Q: What does scalar-relativistic Hartree-Fock give for an isolated system of one neutral nitrogen atom and one neutral rubidium atom (lowest state found, referenced to the free atoms) (remark: not checked against measurements)?
A: The interatomic potential energy U(r) at r = 0.15 Å is 8692.1 eV, the interatomic potential energy U(r) at r = 0.2 Å is 5040.1 eV, the interatomic potential energy U(r) at r = 0.25 Å is 3267.9 eV, the interatomic potential energy U(r) at r = 0.3 Å is 2193.6 eV, the interatomic potential energy U(r) at r = 0.35 Å is 1503.1 eV and the interatomic potential energy U(r) at r = 0.4 Å is 1059.6 eV.

Task: estimate the scalar-relativistic r2SCAN result for an isolated system of one neutral aluminum atom and one neutral hafnium atom (lowest state found, referenced to the free atoms) (remark: not checked against measurements).
Answer: interatomic potential energy U(r) at r = 0.6 Å 732.9 eV, interatomic potential energy U(r) at r = 0.7 Å 427.2 eV and interatomic potential energy U(r) at r = 0.8 Å 266.9 eV

Q: What does scalar-relativistic ωB97M-V give for an isolated system of one neutral argon atom and one neutral manganese atom (lowest state found, referenced to the free atoms) (remark: not checked against measurements)?
A: The interatomic potential energy U(r) at r = 0.2 Å is 8616.7 eV, the interatomic potential energy U(r) at r = 0.25 Å is 5420.5 eV, the interatomic potential energy U(r) at r = 0.3 Å is 3551.9 eV, the interatomic potential energy U(r) at r = 0.35 Å is 2407.0 eV, the interatomic potential energy U(r) at r = 0.4 Å is 1675.1 eV and the interatomic potential energy U(r) at r = 0.45 Å is 1203.7 eV.

Task: estimate the scalar-relativistic MP2 result for an isolated system of one neutral neon atom and one neutral tellurium atom (lowest state found, referenced to the free atoms) (remark: not checked against measurements).
Answer: interatomic potential energy U(r) at r = 3 Å 0.075 eV and interatomic potential energy U(r) at r = 3.25 Å 0.023 eV

Task: estimate the scalar-relativistic Hartree-Fock result for an isolated pair of neutral Zr and Tl atoms (lowest electronic state found, relative to the separate atoms) (remark: not checked against measurements; lacks spin-orbit coupling, which matters here).
Answer: interatomic potential energy U(r) at r = 1.1 Å 184.1 eV, interatomic potential energy U(r) at r = 1.2 Å 122.6 eV, interatomic potential energy U(r) at r = 1.3 Å 83.29 eV, interatomic potential energy U(r) at r = 1.4 Å 57.43 eV, interatomic potential energy U(r) at r = 1.5 Å 40.05 eV and interatomic potential energy U(r) at r = 1.6 Å 28.15 eV

Q: What does scalar-relativistic MP2 give for an isolated pair of neutral Si and Fe atoms (lowest electronic state found, relative to the separate atoms) (remark: not checked against measurements)?
A: The interatomic potential energy U(r) at r = 0.5 Å is 736.7 eV, the interatomic potential energy U(r) at r = 0.6 Å is 426.9 eV, the interatomic potential energy U(r) at r = 0.7 Å is 259.9 eV, the interatomic potential energy U(r) at r = 0.8 Å is 154.7 eV, the interatomic potential energy U(r) at r = 0.9 Å is 90.55 eV and the interatomic potential energy U(r) at r = 1 Å is 53.08 eV.

Q: What does scalar-relativistic MP2 give for an isolated system of one neutral yttrium atom and one neutral mercury atom (lowest state found, referenced to the free atoms) (remark: not checked against measurements)?
A: The interatomic potential energy U(r) at r = 1.5 Å is 34.61 eV, the interatomic potential energy U(r) at r = 1.6 Å is 23.86 eV, the interatomic potential energy U(r) at r = 1.8 Å is 11.57 eV, the interatomic potential energy U(r) at r = 2 Å is 5.656 eV, the interatomic potential energy U(r) at r = 2.4 Å is 1.192 eV and the interatomic potential energy U(r) at r = 2.8 Å is -0.021 eV.

Task: estimate the scalar-relativistic Hartree-Fock result for an isolated system of one neutral sodium atom and one neutral gold atom (lowest state found, referenced to the free atoms) (remark: not checked against measurements).
Answer: interatomic potential energy U(r) at r = 1.2 Å 45.55 eV, interatomic potential energy U(r) at r = 1.3 Å 30.02 eV, interatomic potential energy U(r) at r = 1.4 Å 19.92 eV, interatomic potential energy U(r) at r = 1.5 Å 13.12 eV, interatomic potential energy U(r) at r = 1.6 Å 8.543 eV and interatomic potential energy U(r) at r = 1.8 Å 3.357 eV

Q: What does scalar-relativistic Hartree-Fock give for an isolated system of one neutral lithium atom and one neutral titanium atom (lowest state found, referenced to the free atoms) (remark: not checked against measurements)?
A: The interatomic potential energy U(r) at r = 0.7 Å is 76.51 eV, the interatomic potential energy U(r) at r = 0.8 Å is 50.30 eV, the interatomic potential energy U(r) at r = 0.9 Å is 33.02 eV, the interatomic potential energy U(r) at r = 1 Å is 21.77 eV, the interatomic potential energy U(r) at r = 1.1 Å is 14.60 eV and the interatomic potential energy U(r) at r = 1.2 Å is 10.15 eV.

Q: What does scalar-relativistic Hartree-Fock give for an isolated system of one neutral arsenic atom and one neutral niobium atom (lowest state found, referenced to the free atoms) (remark: not checked against measurements)?
A: The interatomic potential energy U(r) at r = 2.2 Å is -0.020 eV.

Q: What does scalar-relativistic r2SCAN give for an isolated pair of neutral Be and Cd atoms (lowest electronic state found, relative to the separate atoms) (remark: not checked against measurements)?
A: The interatomic potential energy U(r) at r = 0.125 Å is 8806.7 eV, the interatomic potential energy U(r) at r = 0.15 Å is 6400.4 eV, the interatomic potential energy U(r) at r = 0.2 Å is 3796.3 eV, the interatomic potential energy U(r) at r = 0.25 Å is 2432.1 eV, the interatomic potential energy U(r) at r = 0.3 Å is 1608.8 eV and the interatomic potential energy U(r) at r = 0.35 Å is 1098.6 eV.

Task: estimate the scalar-relativistic CCSD(T) result for an isolated system of one neutral calcium atom and one neutral chromium atom (lowest state found, referenced to the free atoms) (remark: not checked against measurements).
Answer: interatomic potential energy U(r) at r = 0.6 Å 539.5 eV, interatomic potential energy U(r) at r = 0.7 Å 297.6 eV, interatomic potential energy U(r) at r = 0.8 Å 173.5 eV, interatomic potential energy U(r) at r = 0.9 Å 111.1 eV, interatomic potential energy U(r) at r = 1 Å 72.01 eV and interatomic potential energy U(r) at r = 1.1 Å 46.88 eV

Q: What does scalar-relativistic r2SCAN give for an isolated system of one neutral bromine atom and one neutral yttrium atom (lowest state found, referenced to the free atoms) (remark: not checked against measurements)?
A: The interatomic potential energy U(r) at r = 0.7 Å is 668.4 eV, the interatomic potential energy U(r) at r = 0.8 Å is 415.5 eV, the interatomic potential energy U(r) at r = 0.9 Å is 271.2 eV, the interatomic potential energy U(r) at r = 1 Å is 181.1 eV, the interatomic potential energy U(r) at r = 1.1 Å is 121.8 eV and the interatomic potential energy U(r) at r = 1.2 Å is 82.44 eV.

Q: What does scalar-relativistic PBE0 give for an isolated system of one neutral neon atom and one neutral yttrium atom (lowest state found, referenced to the free atoms) (remark: not checked against measurements)?
A: The interatomic potential energy U(r) at r = 0.5 Å is 817.0 eV, the interatomic potential energy U(r) at r = 0.6 Å is 471.2 eV, the interatomic potential energy U(r) at r = 0.7 Å is 272.5 eV, the interatomic potential energy U(r) at r = 0.8 Å is 163.2 eV, the interatomic potential energy U(r) at r = 0.9 Å is 102.8 eV and the interatomic potential energy U(r) at r = 1 Å is 67.56 eV.

Task: estimate the scalar-relativistic MP2 result for an isolated system of one neutral bromine atom and one neutral rhenium atom (lowest state found, referenced to the free atoms) (remark: not checked against measurements).
Answer: interatomic potential energy U(r) at r = 0.5 Å 3098.0 eV, interatomic potential energy U(r) at r = 0.6 Å 1617.3 eV, interatomic potential energy U(r) at r = 0.7 Å 905.6 eV, interatomic potential energy U(r) at r = 0.8 Å 541.0 eV, interatomic potential energy U(r) at r = 0.9 Å 335.3 eV and interatomic potential energy U(r) at r = 1 Å 211.8 eV

Task: estimate the scalar-relativistic PBE0 result for an isolated system of one neutral hydrogen atom and one neutral platinum atom (lowest state found, referenced to the free atoms) (remark: not checked against measurements).
Answer: interatomic potential energy U(r) at r = 0.07 Å 8431.6 eV, interatomic potential energy U(r) at r = 0.1 Å 4796.1 eV, interatomic potential energy U(r) at r = 0.125 Å 3276.1 eV, interatomic potential energy U(r) at r = 0.15 Å 2338.1 eV, interatomic potential energy U(r) at r = 0.2 Å 1295.7 eV and interatomic potential energy U(r) at r = 0.25 Å 789.4 eV

Q: What does scalar-relativistic r2SCAN give for an isolated pair of neutral Mg and Al atoms (lowest electronic state found, relative to the separate atoms) (remark: not checked against measurements)?
A: The interatomic potential energy U(r) at r = 0.35 Å is 1039.5 eV, the interatomic potential energy U(r) at r = 0.4 Å is 752.5 eV, the interatomic potential energy U(r) at r = 0.45 Å is 568.3 eV, the interatomic potential energy U(r) at r = 0.5 Å is 446.9 eV, the interatomic potential energy U(r) at r = 0.6 Å is 281.9 eV and the interatomic potential energy U(r) at r = 0.7 Å is 165.5 eV.

Task: estimate the scalar-relativistic CCSD(T) result for an isolated system of one neutral sulfur atom and one neutral ruthenium atom (lowest state found, referenced to the free atoms) (remark: not checked against measurements; less sure, as one determinant describes the pair poorly).
Answer: interatomic potential energy U(r) at r = 0.8 Å 279.8 eV

Q: What does scalar-relativistic Hartree-Fock give for an isolated system of one neutral lithium atom and one neutral chromium atom (lowest state found, referenced to the free atoms) (remark: not checked against measurements)?
A: The interatomic potential energy U(r) at r = 1.3 Å is 7.086 eV, the interatomic potential energy U(r) at r = 1.4 Å is 5.273 eV, the interatomic potential energy U(r) at r = 1.5 Å is 4.002 eV, the interatomic potential energy U(r) at r = 1.6 Å is 3.066 eV, the interatomic potential energy U(r) at r = 1.8 Å is 1.786 eV and the interatomic potential energy U(r) at r = 2 Å is 0.982 eV.

Task: estimate the scalar-relativistic CCSD(T) result for an isolated pair of neutral Ne and Ga atoms (lowest electronic state found, relative to the separate atoms) (remark: not checked against measurements).
Answer: interatomic potential energy U(r) at r = 1.1 Å 29.82 eV, interatomic potential energy U(r) at r = 1.2 Å 18.51 eV, interatomic potential energy U(r) at r = 1.3 Å 11.77 eV, interatomic potential energy U(r) at r = 1.4 Å 7.687 eV, interatomic potential energy U(r) at r = 1.5 Å 5.157 eV and interatomic potential energy U(r) at r = 1.6 Å 3.547 eV

Q: What does scalar-relativistic r2SCAN give for an isolated pair of neutral Mo and Ag atoms (lowest electronic state found, relative to the separate atoms) (remark: not checked against measurements)?
A: The interatomic potential energy U(r) at r = 2.2 Å is -0.177 eV and the interatomic potential energy U(r) at r = 2.4 Å is -0.980 eV.

Q: What does scalar-relativistic LDA give for an isolated system of one neutral boron atom and one neutral gold atom (lowest state found, referenced to the free atoms) (remark: not checked against measurements)?
A: The interatomic potential energy U(r) at r = 0.2 Å is 6264.4 eV, the interatomic potential energy U(r) at r = 0.25 Å is 3856.2 eV, the interatomic potential energy U(r) at r = 0.3 Å is 2532.5 eV, the interatomic potential energy U(r) at r = 0.35 Å is 1718.3 eV, the interatomic potential energy U(r) at r = 0.4 Å is 1196.9 eV and the interatomic potential energy U(r) at r = 0.45 Å is 856.9 eV.

Task: estimate the scalar-relativistic ωB97M-V result for an isolated system of one neutral copper atom and one neutral barium atom (lowest state found, referenced to the free atoms) (remark: not checked against measurements).
Answer: interatomic potential energy U(r) at r = 2.2 Å 0.144 eV and interatomic potential energy U(r) at r = 2.4 Å -0.712 eV

Task: estimate the scalar-relativistic ωB97M-V result for an isolated system of one neutral gallium atom and one neutral tungsten atom (lowest state found, referenced to the free atoms) (remark: not checked against measurements; lacks spin-orbit coupling, which matters here).
Answer: interatomic potential energy U(r) at r = 1 Å 170.5 eV, interatomic potential energy U(r) at r = 1.1 Å 107.8 eV, interatomic potential energy U(r) at r = 1.2 Å 68.86 eV, interatomic potential energy U(r) at r = 1.3 Å 44.22 eV, interatomic potential energy U(r) at r = 1.4 Å 28.52 eV and interatomic potential energy U(r) at r = 1.5 Å 18.36 eV